DFT results

monoclinic lanthanum dititanate; rev-vdW-DF2; calculated bandgap: 2.86 eV [measured: optical gap = 4.0 eV]
Cs2Ba3P4O14 (P212121, No. 19); r2SCAN0; calculated bandgap: 7.72 eV